- α-cristobalite SiO2(101) slab with 4.9 single Si–OH groups per square nanometer of surface, reaction O-Zr(NEtMe)3* + N2H4 → O-Zr(NEtMe)2(NHNH2)* + HNEtMe (co-reactant's ligand exchange; following O-H* + Zr(NEtMe)4 → O-Zr(NEtMe)3* + HNEtMe; the grafted Zr is bonded to one O and one OH of the surface), slab area 1.63 nm² per cell: r2SCAN+rVV10 (remark: this method missed its lab check on barriers; a barrierless path may exist; a higher saddle may lie on the way; a lower path may exist; other bonds change too) reverse barrier (from the adsorbed products) 1.14 eV
- interstitial O near the interface of amorphous HfO2 on amorphous In3GaZn2O8, 0.8 Å into the amorphous HfO2 from interface 2, bonded to 3 Hf + 1 Zn at charge 0, bonded to 3 Hf + 1 Zn at charge -2: r²SCAN (remark: one site in one model; a metastable level in HSE06; the same calculation in HSE06 missed its lab check) transition level above valence band of amorphous In3GaZn2O8 (0/-1) 1.05 eV, transition level above valence band of amorphous In3GaZn2O8 (-1/-2) 0.89 eV
- polar Pca2₁ phase of Hf0.5Zr0.5O2 with 3.12 cat.% Mg and compensating vacancies on 1.56% of O sites, (001) film, εxx = εyy = +1%, single SQS cell (Zr16Hf15MgO63), lowest unconstrained switching pathway found, 32 f.u. switched: r2SCAN+rVV10 (remark: not checked against measurements; the path passes a structure below both polar states; the saddle is unconfirmed) switching barrier 22.1 meV per formula unit
- clean W(110) surface, band of the rock of CH3 bonded to C (4 modes per cell) at the reacting site after the step Ru(dmbd)(CO)3 → Ru(dmbd)(CO)2* + CO* (dmbd = 2,3-dimethylbutadiene), supercell cross-section 1.1 nm²: GGA-PBEsol (remark: not checked against measurements; the product may have lower forms) infrared intensity (per cell, field normal to the surface) 14 km/mol
- otherwise hydrogen-covered InN(0001) surface, reaction Ga(C2H5)3(g) + NH2* → NH(Ga(C2H5)2)* + C2H6(g) (exchange with a surface group; the two bonds swap partners) at a surface In atom, 3/4 ML H, with an H-terminated In neighbour, 1.30 nm² supercell: transition-state theory on HSE06-D3(BJ)//r2SCAN+rVV10 (remark: not checked against measurements; a higher saddle may lie on the way; a lower path may exist; the saddle covers only a later part of the step; the surface rearranged as it relaxed) log10 of the rate constant of crossing the barrier in s⁻¹ (from the start of the path, 400 °C) -0.1, log10 of the rate constant of crossing the barrier in s⁻¹ (from the start of the path, 550 °C) 2.3, log10 of the rate constant of crossing the barrier in s⁻¹ (from the start of the path, 700 °C) 4.0
- cubic diamond (C), point defect Na(C), charge -2, spin 1/2, about C3v symmetry, nucleus: C with 3 C at 1.46 Å and 1 Na at 1.91 Å, 3.15 Å from the atom with the most spin, mean of 3 alike: HSE principal ¹³C hyperfine value (smallest in size) 1.07 MHz, principal ¹³C hyperfine value (middle in size) 1.18 MHz, principal ¹³C hyperfine value (largest in size) 15.3 MHz, core-polarization part of the isotropic ¹³C hyperfine coupling -5.14 MHz
- hexagonal CSi (P63mc), wurtzite phase, under uniaxial tensile stress in the [2-1-10] direction: GGA-PBEsol (remark: not checked against measurements) engineering tensile strain at the peak stress 27.5 %
- B atom dissolved interstitially in amorphous Ni50Ta50, largest-void insertion with ionic relaxation, mean of the per-site values: r²SCAN (remark: not checked against measurements; a learned potential made the glass) solution energy (against bulk B) -0.99 eV, solution energy at the easiest hop's saddle (against bulk B) 0.10 eV
- gaseous WO2(OMe)2, name: dimethoxodioxotungsten: G0W0@ωB97X-D3(BJ)//ωB97X-D3(BJ) (remark: not checked against measurements) binding energy of occupied level 13 (counted from the highest, with levels of like energy grouped) 28.0 eV, binding energy of occupied level 14 (counted from the highest, with levels of like energy grouped) 31.4 eV
- interstitial O at the asymmetric 52.2° grain boundary (3 -4 0)/(2 -11 10) (Σ75) in fcc Ir, site ranked 16 of 132 from the most stable by a learned potential, 0.9 solute atoms per nm²: PBEsol with spin–orbit coupling + Landauer transport (remark: the same calculation in r2SCAN missed its lab check on pure metals' clean boundaries) specific resistance added to the clean boundary's 0.021 fΩ m², specific resistance 0.633 fΩ m², mean electron reflection probability (incident from the (3 -4 0) grain) 55.3 %, mean electron reflection probability (incident from the (2 -11 10) grain) 54.8 %, Landauer conductance per area 0.8699 ×10¹⁵ S/m²
- β-Ga2O3 (C2/m), Te on O's site, charge +2, on the O site with 3 Ga at 1.84 to 1.94 Å: r²SCAN Bader charge of Ga (one atom 4.3 Å from the defect's centre) 1.97 e, Bader charge of O (one atom 4.3 Å from the defect's centre) -1.30 e, Bader charge of O (one atom 4.7 Å from the defect's centre) -1.30 e
- a Ge vacancy with added 4 H near the interface of pseudomorphic Si0.5Ge0.5 on Si(001), 3.5 Å into the Si0.5Ge0.5 from interface 1: r²SCAN (remark: one site in one model; this method missed its lab check) Si-H bond length (charge state 0) 1.468 Å, harmonic Si-H stretch wavenumber (charge state 0) 2302 cm-1, anharmonic Si-H stretch wavenumber (charge state 0) 2227 cm-1, harmonic Si-D stretch wavenumber (charge state 0) 1657 cm-1, anharmonic Si-D stretch wavenumber (charge state 0) 1618 cm-1
- exchange reaction SiHCl3(g) + SiF4(g) → SiCl3F(g) + SiHF3(g): r2SCAN-D4//ωB97X-D3(BJ) (remark: not checked against measurements) activation enthalpy at 298 K (from separated reactants, singlet path) 177.3 kJ/mol
- reaction 7 AlH3(N(CH3)3)(g) + 3 [CuI]3(g) → Cu9Al4(s) + 3 AlI3(g) + 7 N(CH3)3(g) + 21/2 H2(g): RPBE//rev-vdW-DF2 (remark: this method missed its lab check, putting depositions too far uphill) electronic reaction energy -8.95 eV, reaction free energy with each gas at 1 bar (200 °C) -14.84 eV, reaction free energy with each gas at 1 bar (300 °C) -15.97 eV, reaction free energy with each gas at 1 bar (400 °C) -17.12 eV
- AlN, Ga(Al)-Li(Al) associate, charge 0, spin 1, about Cs symmetry, nucleus: Al with 4 N at 1.87 to 1.92 Å, 1.92 Å from the atom with the most spin: HSE quadrupole coupling eQVzz/h of ²⁷Al 6.29 MHz, field-gradient asymmetry η 0.35, net spin on the atom (in its Voronoi cell) 0.000 electrons, net s spin on the atom (in its PAW sphere) -0.003 electrons, net p spin on the atom (in its PAW sphere) -0.005 electrons, net d spin on the atom (in its PAW sphere) 0.004 electrons
- V_N near the interface of coherently strained Al0.25Ga0.75N on GaN(0001), 6.0 Å into the Al0.25Ga0.75N from interface 1, the Ga face, (0001), of GaN against Al0.25Ga0.75N, total charge +1, reaction: the N vacancy + H2 → 2 H on its cations: HSE (remark: one path at one site in one model; the H2 is bound to the site; not checked against measurements) forward barrier 0.19 eV, reverse barrier 1.84 eV, reaction energy (final less initial state) -1.66 eV